Zn$_{16}$PbSn$_8$Si$_7$P$_{32}$ [P$\bar{4}$, #81] by r²SCANh → volume 20.9 Å³/atom
Ba$_2$AgWO$_6$ [I4/m, #87] by DFT (r2SCAN) → volume 14.6 Å³/atom
Mg$_4$Al$_6$O$_{12}$Te [I$\bar{4}$3m, #217] by DFT (r2SCAN) → volume 14.3 Å³/atom
AlTi$_{15}$O$_{32}$ [I$\bar{4}$m2, #119] by r²SCAN+U → volume 11.4 Å³/atom
MgHf$_{12}$N$_6$S$_{12}$ [P$\bar{3}$1m, #162] by DFT (r2SCAN) → volume 17.0 Å³/atom
Cr$_2$B$_2$P [C2/m, #12] by DFT (r2SCAN) → volume 12.0 Å³/atom
Mg$_6$Cd$_2$Ti$_4$O$_7$ [P$\bar{3}$m1, #164] by DFT (r2SCAN) → volume 11.8 Å³/atom
Li$_4$Mg$_2$Bi$_2$Se [P$\bar{3}$m1, #164] by r²SCAN+rVV10 → volume 23.4 Å³/atom